According to LAK ΔSCF on r²SCAN geometries, an O atom (neighbours Zn at 2.04 Å (which has 4 O), In at 2.08 Å (5 O), In at 2.14 Å (5 O), In at 2.16 Å (6 O)) in low-density a-InGaZnO4 (ρ = 5.24 g/cm³) (quenched sample no. 4, free of defects) (remark: not checked against measurements; a learned potential made the glass) has a core-level O 1s binding-energy shift (relative to its element's mean in the defect-free film) of -0.34 eV.
According to r²SCAN on r²SCAN+rVV10 geometries, a surface O atom (bonded to Si, and to Si of the adsorbate; 0.5 Å below the adsorbate-free surface's top heavy atom; one of 2 alike) beside the adsorbed product of the step O-H* + O-Si(SiCl3)Cl2* → (O)2Si(SiCl3)Cl* + HCl (earlier: Si2Cl6 binds at O-H and loses Cl as HCl; SiCl3 = trichlorosilyl) on amorphous SiO2 with 4.1 OH per nm² (coverage 0.69 per nm²) (remark: one small patch, and a learned potential made the glass; the surface is metastable, as it has a lower form; the product may have lower forms) has a Bader charge of O (ground state) of -1.61 e, a Bader charge of O (with the core hole, counting its charge) of -0.91 e and a range of the initial-state O 1s shifts over the like atoms (highest less lowest) of 0.10 eV.